Computed values

At the r2SCAN level, a neutral Sc vacancy in ScPtAg (P4/nmm) (24-atom cell) shows a density of states within about 0.4 eV of the Fermi energy of 0.447 states/eV per atom.
According to HISS, TiMo2RuN4 (P-3m1) has a density of states within about 0.4 eV of the Fermi energy of 0.371 states/eV per atom.
According to r2SCAN, a neutral Li interstitial in Ta2Pt2Se5Te3 (P3m1) (36-atom cell) has a density of states within about 0.4 eV of the Fermi energy of 0.379 states/eV per atom.
At the AM05 level, Ba$_2$CaLa$_3$Ge$_3$Sn$_3$ (C2, No. 5) shows a density of states within about 0.4 eV of the Fermi energy of 0.697 states/eV per atom.
According to r2SCAN, RuAsO4 (I41md) has a density of states within about 0.4 eV of the Fermi energy of 0.368 states/eV per atom.
At the vdW-DF3-opt1 level, Mg$_5$Rh$_6$Cu (C2/m, No. 12) shows a density of states within about 0.4 eV of the Fermi energy of 0.909 states/eV per atom.
At the PBEsol level, Cu$_8$In$_6$Sn$_6$Bi$_3$Sb (Pm, No. 6) shows a density of states within about 0.4 eV of the Fermi energy of 0.378 states/eV per atom and a mixing enthalpy with respect to R3m Cu$_4$In$_3$Sn$_3$Sb$_2$ and R3m Cu$_4$In$_3$Sn$_3$Bi$_2$ of -1.700 meV atom⁻¹.
At the LDA level, Pd$_3$In$_7$ (Im$\bar{3}$m, No. 229) shows a density of states within about 0.4 eV of the Fermi energy of 0.235 states/eV per atom.
According to PBEsol, a neutral vacancy on the Mg sublattice in MgHfNi$_4$ (F$\bar{4}$3m, No. 216) (24-atom cell) has a density of states within about 0.4 eV of the Fermi energy of 0.787 states/eV per atom.
At the HSE06 level, As on the Cu site in Cu$_2$Al$_3$ (P$\bar{3}$m1, No. 164) (1 in 12) shows a density of states within about 0.4 eV of the Fermi energy of 0.231 states/eV per atom.
At the HSE06 level, a neutral vacancy on the Se sublattice (site 5 of 8) in Nb$_2$WMoSe$_8$ (P1, No. 1) (24-atom cell) (remark: doubtful: the average over energy may be far from the value at the Fermi level itself, and can even change the other way) shows a density of states within about 0.4 eV of the Fermi energy of 0.184 states/eV per atom.
At the HSE06 level, Sc$_3$AsTe$_2$ (C2/c, No. 15) shows a density of states within about 0.4 eV of the Fermi energy of 0.437 states/eV per atom.
At the rev-vdW-DF2 level, a neutral Al-on-Ga antisite defect in CoGa$_2$Al$_6$ (P31m, No. 157) (54-atom cell) shows a density of states within about 0.4 eV of the Fermi energy of 0.282 states/eV per atom.
According to LDA, Bi on the Se site (site 1 of 4) in HfSeTe (P3m1, No. 156) (1 in 16) has a density of states within about 0.4 eV of the Fermi energy of 0.270 states/eV per atom.
According to r2SCAN+rVV10, Pd on the Pt site (site 3 of 4) in HfPt$_9$Zn$_2$ (P4/mmm, No. 123) (1 in 18) has a density of states within about 0.4 eV of the Fermi energy of 0.655 states/eV per atom.
At the N12 level, Sn on the In site (site 3 of 3) in Ca$_2$In$_8$Ga (Cmmm, No. 65) (1 in 24) shows a density of states within about 0.4 eV of the Fermi energy of 0.463 states/eV per atom.